Bi<sub>2</sub>Te<sub>3</sub>, two-dimensional crystal, +2% biaxial strain in its plane by PBE+D3 => calculated smallest direct gap 1.165 eV